First-principles data

a-SiO2, one N2 molecule, at one cell's bottleneck, in a ring of 8 Si and 8 O atoms, centred 2.04 Å from the nearest atom of the undisturbed glass, closest contact N to O 2.59 Å by rev-vdW-DF2 on r²SCAN+rVV10 geometries (remark: not checked against measurements; a learned potential made the glass) → barrier to permeation (highest point of the easiest path through the glass, relative to the free gas) 1.08 eV, barrier to diffusion (highest point of the easiest path through the glass, relative to the lowest site) 1.36 eV
the gas-phase reaction Ti(NEt2)4 + NH3 → Ti(NH2)(NEt2)3 + HNEt2 by ωB97M(2)//PBE0-D3(BJ) (remark: not checked against measurements) → reaction enthalpy at 298 K 1.2 kJ/mol
Al3Zr [I4/mmm], off-center C on Al's site, the 4e Al site, D023 structure by RPBE (remark: not checked against measurements) → formation energy relative to that of C's most stable site (extreme Al-rich limit, where a native defect costs no energy) 2.09 eV, formation energy relative to that of C's most stable site (extreme Zr-rich limit, where a native defect costs no energy) 1.25 eV, formation energy relative to that of C's most stable site (chemical potentials midway between their two extremes) 1.65 eV
amorphous InGaZnO4 with 6.9 OH per nm², surface Ga atom (bonded to 3 O, and to O of the adsorbate; 1.2 Å below the adsorbate-free surface's top heavy atom) beside reacted MeOH (split into CH3O (on Ga) and H (on O)), coverage 0.86 per nm² by HSE06 ΔSCF on r²SCAN+rVV10 geometries (remark: its lab check passed, but had no case like this; one small patch, and a learned potential made the glass; the surface is metastable, as it has a lower form; its calibration, in a metal, may not carry over; other products may be lower) → core-level Ga 2p3/2 binding energy (from the vacuum level of the adsorbate-free surface, calibrated to one measured line) 1122.21 eV
Ru(C2H5)(ads) → Ru(C2H4)(ads) + H(ads) on the Ru(10-11) surface by optB88-vdW//rev-vdW-DF2 (remark: this method puts whole depositions too far uphill) → reaction energy (each species adsorbed separately) -0.24 eV
Ca-doped m-ZrO2 (P21/c), 3.12 cat% Ca, with 1.56% compensating O vacancies, clamped to the polar phase's (111) plane at +2% biaxial strain, in its own lowest orientation, one quasi-random Zr31CaO63 cell by LDA (remark: not checked against measurements) → mean static permittivity (at fixed strain) 20.5, static permittivity normal to the film (at fixed strain, with its long axis at about 55° to the film's normal, its twofold axis at about 55° to the film's normal and the normal within its obtuse angle) 21.2, mean optical permittivity 5.39, lowest principal static permittivity (at fixed strain) 17.6, middle principal static permittivity (at fixed strain) 21.4, highest principal static permittivity (at fixed strain) 22.4
decomposition of adsorbed SiHBr2 to adsorbed SiBr2 and adsorbed H on the silicon-terminated (10-11) face of hexagonal MoSi2 by RPBE//rev-vdW-DF2 (remark: not checked against measurements; the surface itself rearranges) → reaction energy (each species adsorbed separately) -0.72 eV
Ba2ZrO4 in the Ruddlesden-Popper structure, (001) film at 0% biaxial strain, space group P42/ncm, the ideal Ruddlesden-Popper cell's axes a ≤ b by PBEsol (remark: the same calculation in PBEsol on the r2SCAN+rVV10 structure missed its lab check; functionals give different space groups) → optical permittivity along a 4.52, optical permittivity along b 4.52, optical permittivity along c 4.65
hydroxylated monoclinic ZrO2(-111) surface (4.5 bridging OH/nm²), surface Zr atom (bonded to 6 O, and to O of the adsorbate; 1.6 Å below the adsorbate-free surface's top heavy atom) beside reacted MeSO3H (split into CH3O3S (on Zr) and H (on O)), coverage 0.75 per nm² by HSE06 ΔSCF on r²SCAN+rVV10 geometries (remark: its lab check passed, but had no case like this; its calibration, in a metal, may not carry over; other products may be lower; less sure for a transition metal in a compound) → core-level Zr 3d5/2 binding energy (from the vacuum level of the adsorbate-free surface, calibrated to one measured line) 185.88 eV
gas-phase reaction Si(CH3)3(OCH3) + Si(O)(OSiH3)3 → Si(CH2)(CH3)2(OCH3) + Si(OH)(OSiH3)3, second reactant: a molecular model of a non-bridging oxygen, which is an Si-O radical; surface modeled: silica by transition-state theory with Eckart tunneling on ωB97M-V//ωB97X-D3(BJ) (remark: not checked against measurements; overstated, as the saddle lies below the reactants) → log10 of the reaction probability per collision (100 °C, high-pressure limit) -5.4, log10 of the reaction probability per collision (200 °C, high-pressure limit) -6.0, log10 of the reaction probability per collision (300 °C, high-pressure limit) -6.4, log10 of the reaction probability per collision (400 °C, high-pressure limit) -6.6
clean cobalt (0001) surface, ordered monolayer of the phosphonic acid C11H25O4P (R-PO(OH)2 → RPO3H* + ½ H2, R = 11-hydroxyundecyl), 4.76 molecules per nm², 1 per cell by optB88-vdW on rev-vdW-DF2 geometries (remark: not checked against measurements; uncertain by about 0.2 μB) → change in the ferromagnetic slab's spin moment on coating 0.0 μB per molecule
gaseous Pd(OAc)⁺, singlet, cation of: (acetato)palladium by r²SCAN-D4//ωB97X-D3(BJ) → electronic energy of the triplet relative to the singlet 0.37 eV
RhBi3 [Pnma], r2SCAN structure, axes b < a < c by PBEsol (remark: without dispersion, so weakly bound layers or chains may lie too far apart) → ballistic conductance per area (across the (001) plane) 0.289 ×10¹⁵ S/m², ballistic conductance per area (across the (100) plane) 0.271 ×10¹⁵ S/m², ballistic conductance per area (across the (010) plane) 0.435 ×10¹⁵ S/m², ballistic conductance per area (across the (110) plane) 0.413 ×10¹⁵ S/m², ballistic conductance per area (across the (101) plane) 0.287 ×10¹⁵ S/m², ballistic conductance per area (across the (011) plane) 0.417 ×10¹⁵ S/m²
YNiGe3 [Cmmm], r2SCAN structure, axes a < c < b by r2SCAN → product ρλ of resistivity and mean free path (constant mean free path, along a) 15.4 ×10⁻¹⁶ Ω m², product ρλ of resistivity and mean free path (constant mean free path, along b) 55.7 ×10⁻¹⁶ Ω m², product ρλ of resistivity and mean free path (constant mean free path, along c) 17.1 ×10⁻¹⁶ Ω m², product ρλ of resistivity and mean free path (constant mean free path, from the conductivity's mean over directions) 21.2 ×10⁻¹⁶ Ω m²
amorphous HfO2 with 6.7 OH per nm², reaction CH3S* + H* → MeSH at a full inhibitor layer of methanethiol (bound by MeSH + OH* → CH3S* + H2O; 3.3 per nm²), 1.19 nm² cell by transition-state theory on r²SCAN+rVV10 (remark: this method missed its lab check on layers' densities and losses; an unconfirmed saddle; one patch of a glass that a learned potential made; with estimated vibrations) → Arrhenius activation energy of the forward reaction (250 °C) 0.85 eV, log10 of the prefactor of the forward reaction in s⁻¹ (250 °C) 13.5, log10 of the rate constant of the forward reaction in s⁻¹ (250 °C) 5.3, log10 of the reverse rate constant in s⁻¹ (250 °C) 12.3
dissociative electron capture by gaseous MoHF to give MoH⁻ and atomic fluorine by B2GP-PLYP-D3(BJ)//ωB97X-D3(BJ) (remark: not checked against measurements; a ground state's spin is unsure; spin-contaminated) → thermochemical threshold energy at 0 K 4.63 eV